rev-vdW-DF2 run on Si₃H₈* → SiH₃SiHSiH₃* + H* step on Si-terminated NbSi₂(101̄2) at a CH₃ precoverage of 7.8 nm⁻², lateral cell area: 1.53 nm² (remark: the barrier may be too high, as the path starts above the reactants' lowest state; the surface itself rearranges; the layer rearranges into a higher form than its reference, and a lower one may exist; may include a further rebuilding of the surface) finished: stretched Si-H bond length in the TS geometry (bond breaking) = 1.70 Å, magnitude of the imaginary frequency at the transition state in the rigid-slab approximation = 111 cm-1, transition-state net Bader charge of the adsorbate = -0.24 e, zero-point energy correction to the forward activation energy = -0.02 eV
rev-vdW-DF2 run on the reaction SiH3Cl* → SiH2Cl* + H* on Ni-terminated δ-Ni2Si(100) (axes b < a < c) precovered with 5.7 Cl per nm², 1.05 nm² cell (remark: the barrier may be too high, as the path starts above the reactants' lowest state) finished: stretched Si-H bond length in the TS geometry (bond breaking) = 2.50 Å, magnitude of the imaginary frequency at the transition state in the rigid-slab approximation = 271 cm-1, transition-state net Bader charge of the adsorbate = -0.09 e, zero-point energy correction to the forward activation energy = -0.03 eV